An N atom (bonded to 1 Ge at 1.79 Å and 3 Ga at 1.97 to 2.01 Å; bonded to the added Ge; 1.6 Å into the GaN from the interface at the Ga face (0001) of GaN) at a Ga dangling bond (backed by three N) with Ge in place of the Ga (charge +2; 1.2 Å into the GaN from the interface at the Ga face (0001) of GaN) in a stack of SiO2 on the polar planes of GaN was studied in PBEsol ΔSCF on HSE06 geometries (remark: atoms' shifts narrowly missed their lab check; one small model of the interface), where its N 1s binding energy shift with respect to the same atom without the defect equals 1.91 eV, its contribution of initial-state effects to the nitrogen 1s XPS shift compared with the same atom without the defect equals 2.07 eV and its contribution of final-state screening to the nitrogen 1s XPS shift compared with the same atom without the defect equals -0.16 eV.
Within r²SCAN, (111) cleavage with Fe occupying interstitial sites on the fracture plane in Si (Fd-3m) (1.95 Fe per nm² or 1 per 4 primitive cells of the plane, neutral cell, cut between atomic planes 2.36 Å apart, with Fe on the relaxed surface after cleaving) (remark: may depend on the slab's thickness; on a k-mesh that may miss the band edges) is found to have a computed electronic gap of the slab including its surface bands of 0.38 eV.
Within RPBE on r²SCAN geometries, the recoil ejection of Br from the surface of initially clean Cu(110) with 5.6 Br atoms added per nm² (kick along the outward normal to the Br atom, which has 2 Br-Cu bonds to the surface and is outermost, 0.72 nm² cell at 0 K) (remark: the same calculation in r2SCAN missed its lab check on differences between elements' cohesive energies) is found to have an energy to remove a neutral Br atom to infinity without relaxation of 2.70 eV.
free-OH-terminated a-SiO2 with 5.5 HCl/nm² adsorbed (rearranged structure) (1.45 nm² cell) was studied in r²SCAN+rVV10 (remark: a rebuilt layer, which a real surface needn't reach; one patch of a glass that a learned potential made), where its Q_Bader (mean) of added H bound to 1 O equals 0.66 e and its mean H-O bond distance for added H coordinated to 1 O equals 0.993 Å.
Mn on W's site next to a vacancy of W in W (Im-3m) (in the lowest form on its migration path) was studied in RPBE, where its local magnetic moment on the solute atom equals 2.5 μB and its defect-induced magnetic moment change ΔM equals 2.1 μB.
Within r²SCAN, Ir in solid solution in Zr (P63/mmc) (remark: this method missed its lab check; this route is in doubt) is found to have an equilibrium activation energy for diffusion by the interstitial mechanism, relative to its most stable site of 1.07 eV.
gaseous SbCl3(thf)⁻ (doublet, in loosely held pieces, anion of: trichloro(tetrahydrofuran)antimony) was studied in ωB97X-D3(BJ), where its Sb partial atomic charge (Hirshfeld) equals 0.25 e, its least positive chlorine partial atomic charge (Hirshfeld) equals -0.43 e, its most positive Hirshfeld charge on a single Cl atom equals -0.24 e, its Hirshfeld spin population on the Sb atom equals 0.78, its lowest spin population on an individual chlorine atom from Hirshfeld analysis equals 0.05 and its highest Hirshfeld spin population among the chlorine atoms equals 0.06.
Within HSE, the complex formed by an yttrium dopant on a hafnium site and a fluorine dopant on an oxygen site in o-HfO2 (Pca21) (charge +1, spin 1/2, on the O site with 3 Hf at a mean 2.10 Å, about C1 symmetry, nucleus: Hf with 7 O at 2.04 to 2.22 Å, 2.17 Å from the atom with the most spin) (remark: the electron may be partly the host's own) is found to have a Voronoi spin population of the atom of -0.018 electrons, a Ns↑ − Ns↓ in the atom's PAW sphere of -0.001 electrons, a Np↑ − Np↓ in the atom's PAW sphere of -0.001 electrons and a d-orbital spin population in the atom's PAW sphere of -0.018 electrons.